Computed values

Within GGA-PBEsol, Rb1 Rh1 S2 (space group R-3m) (remark: doubtful) is found to have a static dielectric constant of 12.6.
Br7 Ca2 Cl1 (space group P1) was studied in PET-MAD-S 1.6 (machine-learned potential), where its transverse speed of sound in a polycrystal equals 1.550 km/s and its elastic Debye temperature equals 163.7 K.
Ga2 In1 Sb3 (space group I-4m2) was studied in r2SCAN meta-GGA, where its lattice constant a equals 4.429 Å, its lattice constant c equals 18.90 Å, its density equals 5.549 g/cm³ and its mean distance to the nearest neighbour equals 2.696 Å.
Ga1 Ru2 Sc3 (space group P4/mmm) was studied in HSE12s, where its density of states within about 0.4 eV of the Fermi level equals 0.374 states/eV per atom.
Within GGA-PBEsol, Be1 Cu2 (space group I4/mmm) is found to have a bulk modulus of 161 GPa.
Within MACE-MPA-0 (machine-learned potential), F6 Tl2 V1 (space group Fm-3m) (uniaxial strain ∥ [111]: -0.8%) (remark: without LO-TO splitting) is found to have a highest zone-center phonon of 578 cm-1.
Al1 N1 Ti2 (space group P63/mmc) was studied in DFT-LDA, where its volume equals 12.6 Å³/atom.
Within PET-OMat-S+D3(BJ) (machine-learned potential), Al3 In1 Se8 (space group Cm) is found to have a highest zone-centre vibration of the computed cell of 352.6 cm⁻¹.
Ni1 Ru1 Sc2 (space group Fm-3m) was studied in PET-OMat-S (machine-learned potential), where its formation energy equals -0.55 eV/atom.
Pt1 Si2 (space group Cmce) was studied in r²SCAN+SOC, where its density of states within about 0.4 eV of the Fermi level equals 0.268 states/eV per atom.
Within r2SCAN meta-GGA, Mg3GaN (space group Pm-3m) is found to have a lowest optical phonon at the zone centre (negative if imaginary) of 162.3 cm⁻¹, an electron-phonon coupling constant λ of 0.325 and an electrons' mean free path at 300 K of 12.87 nm.
In2AlGaP3As (space group Cm) (+1% biaxial strain in the (010) plane) was studied in GGA-PBEsol, where its lowest optical phonon at the zone centre (negative if imaginary) equals 62.10 cm⁻¹.
Within r2SCAN meta-GGA, C1 Si3 (space group P-4m2) (biaxially strained by +1.6% in the (001) plane) is found to have a volume of 15.0 Å³/atom.
NbPd2Al (space group P4/mmm) (at 4 GPa) was studied in r2SCAN meta-GGA, where its lowest optical phonon at the zone centre (negative if imaginary) equals 119.8 cm⁻¹.
Au1 In2 Nb1 (space group P4/mmm) was studied in r2SCAN meta-GGA, where its density equals 11.18 g/cm³, its mean distance to the nearest neighbour equals 2.976 Å, its lattice constant a equals 4.368 Å, its lattice constant c equals 4.045 Å and its mean distance from the Au site to its 12 nearest neighbours equals 3.014 Å.
Bi1 S4 Ta1 (space group I41/a) was studied in AM05, where its volume equals 23.4 Å³/atom.